Calculated properties

- AgBTi (space group #63), -2.4% biaxial strain parallel to (100): PBEsol (remark: without LO-TO splitting) highest optical phonon frequency at Γ 923 cm-1
- As2In6N3P (space group #157), at a pressure of 4 GPa: PET-MAD-S 1.6 (machine-learned potential) (remark: without LO-TO splitting) highest optical phonon frequency at Γ 531 cm-1
- Br2CsFSn (space group #11): HSE03+SOC (remark: without LO-TO splitting) highest optical phonon frequency at Γ 447 cm-1
- CuW7 (space group #12): EAM (force field) (remark: without LO-TO splitting) highest optical phonon frequency at Γ 242 cm-1
- S2Se4Zr3 (space group #146): SevenNet-l3i5+D3(BJ) (machine-learned potential) (remark: without LO-TO splitting) highest optical phonon frequency at Γ 332 cm-1
- MgHg2Zn5S8 (space group P3m1): PBEsol (remark: without LO-TO splitting) highest optical phonon frequency at Γ 395 cm-1
- CHf4N3 (space group #47): PBEsol (remark: without LO-TO splitting) highest optical phonon frequency at Γ 624 cm-1
- AuInMg4 (space group #97): r²SCAN (remark: without LO-TO splitting) highest optical phonon frequency at Γ 259 cm-1
- AgAu3Zn2 (space group #123): HSE06 (remark: doubtful: it relaxed to a cell whose proportions differ from the given one's by over 8%; without LO-TO splitting) highest optical phonon frequency at Γ 154 cm-1
- Ni2Cu2Al (space group I4/mmm), +2% biaxial strain in the (001) plane, other dimensions held: EAM (force field) (remark: without LO-TO splitting) highest optical phonon frequency at Γ 262 cm-1
- Si2GeSn (space group Cm), -1% uniaxial strain along [010]: PBEsol (remark: without LO-TO splitting) highest optical phonon frequency at Γ 430 cm-1
- CdHgS2 (space group #26): r²SCAN (remark: without LO-TO splitting) highest optical phonon frequency at Γ 291 cm-1
- CdHg2MgS4 (space group #121): PBEsol (remark: without LO-TO splitting) highest optical phonon frequency at Γ 332 cm-1
- MgSnP2 (space group I-42d), +3.6% uniaxial strain along [110]: r²SCAN (remark: without LO-TO splitting) highest optical phonon frequency at Γ 354 cm-1
- Pt2S2Se4Sn (space group #12): rVV10 (remark: without LO-TO splitting) highest optical phonon frequency at Γ 274 cm-1
- Hg4S3Se3Zn2 (space group #156), -2.25% biaxial strain parallel to (0001): PBEsol (remark: without LO-TO splitting) highest optical phonon frequency at Γ 324 cm-1
- chalcopyrite cadmium germanium phosphide (space group #122), -0.5% biaxial strain parallel to (001): HSE06 (remark: without LO-TO splitting) highest optical phonon frequency at Γ 395 cm-1
- InO2Rb (space group #166): PBEsol+D3 (remark: without LO-TO splitting) highest optical phonon frequency at Γ 472 cm-1
- Hg2MgO3 (space group #156): PET-OMAD-S (machine-learned potential) (remark: without LO-TO splitting) highest optical phonon frequency at Γ 579 cm-1
- Sc3InN4 (space group I4/mmm): r²SCAN (remark: without LO-TO splitting) highest optical phonon frequency at Γ 532 cm-1
- AlAs2In5P4 (space group #156), (0001) biaxial strain, ε∥ = +2.4%, ε⊥ = 0: PBEsol (remark: without LO-TO splitting) highest optical phonon frequency at Γ 405 cm-1
- As4Be2SiSn (space group #82), +0.8% biaxial strain parallel to (110): HISS (remark: without LO-TO splitting) highest optical phonon frequency at Γ 554 cm-1
- Ta2TiSiC4 (space group P3m1): r²SCAN (remark: without LO-TO splitting) highest optical phonon frequency at Γ 727 cm-1
- As2B4InP3 (space group #160): PBEsol (remark: without LO-TO splitting) highest optical phonon frequency at Γ 752 cm-1
- BaO3Pb2 (space group #74): PBEsol (remark: without LO-TO splitting) highest optical phonon frequency at Γ 519 cm-1
- AgZnInSe3 (space group Cm): PET-OMat-S (machine-learned potential) (remark: without LO-TO splitting) highest optical phonon frequency at Γ 214 cm-1
- VW7 (space group #123): PET-OMAD-S (machine-learned potential) (remark: without LO-TO splitting) highest optical phonon frequency at Γ 267 cm-1
- AlMgZn (space group #107): HSE06 (remark: without LO-TO splitting) highest optical phonon frequency at Γ 242 cm-1
- Ag3AsSe4 (space group #215): SevenNet-0 (machine-learned potential) (remark: without LO-TO splitting) highest optical phonon frequency at Γ 219 cm-1
- NiRh3 (space group #187): PET-OMat-S (machine-learned potential) (remark: not the ground state; without LO-TO splitting) highest optical phonon frequency at Γ 253 cm-1
- Ba2Ca2GeS8Si (space group #6): PBEsol (remark: without LO-TO splitting) highest optical phonon frequency at Γ 544 cm-1
- AgHgLiS4Si (space group #82): r²SCAN (remark: without LO-TO splitting) highest optical phonon frequency at Γ 516 cm-1